With HSE06 ΔSCF on r²SCAN geometries, we obtain for a metal with a share of the trapped electrons at interstitial H (charge -1; with two electrons trapped on metals) in amorphous InGaZnO4 (cooled at 3 K/ps) (remark: not checked against measurements; a learned potential made the glass; some sites may ionize in a larger cell; most sites include a lasting rearrangement of the glass; most sites are probably less stable than at charge +1) a 1σ scatter in ΔEB(Ga 2p) over 11 sites where the atom is Ga of 0.31 eV and a 1σ scatter in ΔEB(Zn 2p) over 6 sites where the atom is Zn of 0.15 eV.